harmonic transition-state theory on r²SCAN+rVV10//rev-vdW-DF2 gives the reaction AlH(CH3)2* → AlH(CH3)* + CH3* on Al-terminated θ-CuAl2(001) precovered with 2.2 acac per nm² (1.83 nm² cell, acac: acetylacetonate) (remark: the same calculation in rev-vdW-DF2 missed its lab check on clean surfaces' barriers; the layer has a lower arrangement that the search missed; the surface itself rearranges; counts from the reactant's rearranged layer) a log10 of the reaction probability per collision from the gas (300 °C, if the layer doesn't block it) of 0.0.
r²SCAN+rVV10 predicts that a single Ru adatom on Ru(0001), with a full layer of H in fcc hollows (remark: it has partly or wholly broken a bond of the surface; functionals disagree on its spin) has a distance to the nearest H atom (at the easiest hop's saddle) of 1.59 Å, a height above the clean surface's outermost atom (at the easiest hop's saddle) of 1.05 Å, a Bader charge (at the easiest hop's saddle) of 0.29 e and a magnitude of its Hirshfeld spin moment (at the easiest hop's saddle) of 1.95 μB.